DFT results

| Formula | Symmetry | Method | Closest Sc–N contact distance [Å] | Closest Sc–Al contact distance [Å] | Closest Sc–Sn contact distance [Å] |
|---|---|---|---|---|---|
| Sc4AlSnN | Cmcm | DFT (r2SCAN) | 2.17 | 3.00 | 3.00 |